First-principles data

Within r2SCAN, TiBa$_{3}$S$_{4}$F$_{2}$ (P-1) is found to have a bulk modulus B of 32 GPa.